First-principles data

1. LiCd2AlO4 (space group I-42m): DFT (r2SCAN) energy of formation -2.01 eV/atom